Calculations on Rb4Au5 [Pmmm] with r2SCAN meta-GGA yield a magnetization M of 0.00 Bohr magnetons per atom.
Calculations on Pr2Tc3O9 [P-3c1] with r2SCAN meta-GGA (remark: 4f moments left out) yield a magnetization M of 0.00 Bohr magnetons per atom.
With r2SCAN meta-GGA, we obtain for Ca2Hf3Ta2O13 [P1] a magnetization M of 0.00 Bohr magnetons per atom.
Calculations on Na2W4O13 [P-1] with r²SCAN+rVV10 yield a magnetization M of 0.00 Bohr magnetons per atom.